clean Ru(10-10) surface, reaction C5H14NSi* → CH2* + C4H12NSi* at a full inhibitor layer of (dimethylamino)trimethylsilane (bound by SiMe3(NMe2) → SiC5H14N* + ½ H2; 2.2 per nm²), A = 0.92 nm² per cell; transition-state theory on r2SCAN+rVV10 (remark: this method missed its lab check on layers' densities and losses; r2SCAN+rVV10's magnetism here may be an artefact; the products may lie far above their lowest places; with estimated vibrations); log10 kr (reverse reaction, kr in s⁻¹) at 250 °C 7.6
TiN (100), bare, H2 adsorbed on a full inhibitor layer of 1,3-dimethylimidazol-2-ylidene (bound by IMe → C5H7N2* + ½ H2; 3.4 per nm²), A = 1.78 nm² per cell; rev-vdW-DF2//r2SCAN+rVV10 (remark: r2SCAN+rVV10 missed its lab check on layers' densities and losses); energy of molecular adsorption, with negative values meaning bound -0.08 eV
β-Si3N4(0001) with Si-H and NH surface densities of 6.0 and 6.0 nm⁻², reaction N-H* + Ru(dmbd)(CO)3 → N-Ru(CO)3(dmbd·H)* (Ru(dmbd)(CO)3 = tricarbonyl(2,3-dimethylbutadiene)ruthenium), in-plane cell area 1.50 nm², pressure of the gas 10 Pa; transition-state theory on rev-vdW-DF2//r2SCAN+rVV10 (remark: this method missed its lab check on sticking probabilities; a lower path may exist; with estimated vibrations); log10(r_net / s⁻¹) per site at 150 °C, competing reactions neglected -32.5; log10(r_net / s⁻¹) per site at 250 °C, competing reactions neglected -26.5; log10(r_net / s⁻¹) per site at 350 °C, competing reactions neglected -22.3; log10(r_net / s⁻¹) per site at 450 °C, competing reactions neglected -19.3
clean W(110) surface, reaction HfCp(NMe2)3 → Hf(C5H5)(NMe2)2* + NMe2* (HfCp(NMe2)3 = (cyclopentadienyl)tris(dimethylamido)hafnium) at a full inhibitor layer of aniline (bound by aniline → C6H6N* + ½ H2; 2.7 per nm²), A = 1.48 nm² per cell; rev-vdW-DF2//r2SCAN+rVV10 (remark: not checked against measurements; a structure isn't fully relaxed; from a constrained structure, not a true saddle); apparent activation energy relative to the separated reactants 3.07 eV; activation energy from the adsorbed state 3.89 eV; change in transition-state energy due to the inhibitor (inhibited − uninhibited, most favorable site on each) 5.45 eV
a-Al2O3 slab with 7.2 surface OH per nm², reaction O-H* + MoCl5 → O-MoCl4* + HCl at a full inhibitor layer of FC6H4NH2 (bound by FC6H4NH2 + OH* → C6H5NF* + H2O; 3.6 per nm²), less one molecule per cell,, in-plane cell area 1.11 nm², pressure of the gas 10 Pa; transition-state theory on r2SCAN+rVV10 (remark: not checked against measurements; one patch of a glass that a learned potential made; the slab has a lower form; with estimated vibrations); Arrhenius activation energy of the surface reaction starting from the adsorbed state at 400 °C 1.15 eV; base-10 logarithm of the Arrhenius A factor for reaction from the adsorbed precursor state in s⁻¹ at 400 °C 14.5; base-10 logarithm of the unimolecular rate constant from the adsorbed state in s⁻¹ at 400 °C 5.9; base-10 logarithm of the reactive sticking coefficient, 400 °C -2.1
methylated amorphous SiO2 (a model of SiOCH), with 2.8 Si-CH3 and 1.4 OH per nm², reaction C7H5O2* + H* → C6H6 + CO2* at a full inhibitor layer of benzoic acid (bound by PhCOOH + OH* → C7H5O2* + H2O; 0.7 per nm²), 1.45 nm² cell; rev-vdW-DF2//r2SCAN+rVV10 (remark: r2SCAN+rVV10 missed its lab check on layers' densities and losses; one patch of a glass that a learned potential made; the slab may have a lower form); ΔE_rxn to the separated products 2.33 eV
a-HfO2 slab with 6.7 surface OH per nm², reaction O-H* + Si3H8 → O-SiH(SiH3)2* + H2, in-plane cell area 1.19 nm², pressure of the gas 10 Pa; transition-state theory on optB88-vdW//r2SCAN+rVV10 (remark: r2SCAN+rVV10 missed its lab check on sticking probabilities; one patch of a glass that a learned potential made); log10(r_net / s⁻¹) per site at 150 °C, competing reactions neglected -4.2; log10(r_net / s⁻¹) per site at 250 °C, competing reactions neglected -3.7; log10(r_net / s⁻¹) per site at 350 °C, competing reactions neglected -3.4; log10(r_net / s⁻¹) per site at 450 °C, competing reactions neglected -3.2
a-InGaZnO4 slab with 6.9 surface OH per nm², reaction O-H* + Hf(MeCp)2Me(OMe) → O-Hf(MeCp)2Me* + MeOH (Hf(MeCp)2Me(OMe) = methoxo(methyl)bis(methylcyclopentadienyl)hafnium), A = 1.16 nm² per cell; r2SCAN+rVV10 (remark: one patch of a glass that a learned potential made; the slab has a lower form); Bader charge of the reacting H atom at the transition state 0.63 e; Bader charge of the reacting Hf atom at the transition state 2.28 e
clean Cu(111) surface, reaction HfCp(NMe2)3 → Hf(C5H5)(NMe2)2* + NMe2* (HfCp(NMe2)3 = (cyclopentadienyl)tris(dimethylamido)hafnium) at a full inhibitor layer of butyltrihydroxysilane (bound by Si(nBu)(OH)3 → SiC4H11O3* + ½ H2; 5.4 per nm²), less one molecule per cell,, in-plane cell area 1.48 nm², pressure of the gas 10 Pa; transition-state theory on optB88-vdW//r2SCAN+rVV10 (remark: not checked against measurements; a surface atom is drawn up, over an unknown barrier; from a constrained structure, not a true saddle; the inhibitors move aside, over an unknown barrier; the reference layer relaxed to a lower form; with estimated vibrations); base-10 logarithm of the unimolecular rate constant from the adsorbed state in s⁻¹ at 250 °C -27.6
clean Mo(110) surface, reaction AlCl3 → AlCl2* + Cl* at a full inhibitor layer of (dimethylamino)trimethylsilane (bound by SiMe3(NMe2) → SiC5H14N* + ½ H2; 2.0 per nm²), in-plane cell area 1.54 nm², pressure of the gas 10 Pa; transition-state theory on rev-vdW-DF2//r2SCAN+rVV10 (remark: not checked against measurements; a higher saddle may lie on the way; other bonds change too; the inhibitors move aside, over an unknown barrier; with estimated vibrations); log10(r_net / s⁻¹) per site at 150 °C, competing reactions neglected 4.3; log10(r_net / s⁻¹) per site at 250 °C, competing reactions neglected 4.3; log10(r_net / s⁻¹) per site at 350 °C, competing reactions neglected 4.3
amorphous WO3 with an OH density of 4.1 nm⁻², as a model of native W oxide, reaction [C2H3O2]* + MoCl5 → Cl* + [C2H3O2]MoCl4 at a full inhibitor layer of acetic acid (bound by AcOH + OH* → C2H3O2* + H2O; 3.4 per nm²), less one molecule per cell,, in-plane cell area 1.46 nm², pressure of the gas 10 Pa; transition-state theory on HSE06-D3(BJ)//r2SCAN+rVV10 (remark: not checked against measurements; from a constrained structure, not a true saddle; one patch of a glass that a learned potential made; with estimated vibrations); Arrhenius activation energy of the surface reaction starting from the adsorbed state at 400 °C 1.50 eV; base-10 logarithm of the unimolecular rate constant from the adsorbed state in s⁻¹ at 400 °C 2.0; log10 kr (reverse reaction, kr in s⁻¹) at 400 °C 6.1; base-10 logarithm of the reactive sticking coefficient, 400 °C -6.9
amorphous MoO3 with 4.1 OH per nm² (a model of molybdenum's native oxide), reaction [C4H9O3P]H* + Ru(EtCp)2 → [C4H9O3P]Ru(EtCp)* + EtCpH (Ru(EtCp)2 = bis(ethylcyclopentadienyl)ruthenium) at a full inhibitor layer of butylphosphonic acid (bound by BuPO3H2 + OH* → PC4H10O3* + H2O; 3.4 per nm²), 1.46 nm² cell; HSE06-D3(BJ)//r2SCAN+rVV10 (remark: not checked against measurements; a structure isn't fully relaxed; its electronic state is in doubt; may be too low, as electrons probably enter the slab's coarsely sampled conduction band; one patch of a glass that a learned potential made); energy change of reaction from isolated reactants to adsorbed products 0.77 eV
Si(100)-(2×1), with one H on each dimer atom, carrying the product of Mo(C6H6)2 → Mo(C6H6)* + C6H6, reaction Mo(C6H6)* + H2 → Mo(H2)* + C6H6 (with further changes of bonds, with the co-reactant's H-H bond parted), 1.18 nm² cell; r2SCAN+rVV10 (remark: other bonds change too; the precursor's own reaction is doubtful; the reference surface isn't in its lowest form; the reference surface relaxed to a lower form); length of the Mo-H bond created by the reaction, measured in the product 1.68 angstrom
clean Pt(111) surface, reaction Ru(EtCp)(NC4H4) → Ru(NC4H4)* + EtCp* (Ru(EtCp)(NC4H4) = (ethylcyclopentadienyl)(pyrrolyl)ruthenium), A = 1.07 nm² per cell; optB88-vdW//r2SCAN+rVV10 (remark: r2SCAN+rVV10 missed its lab check on barriers; crowded by its periodic images; its electronic state is in doubt); apparent activation energy relative to the separated reactants -1.14 eV; highest energy barrier from a minimum lying on the path itself 0.84 eV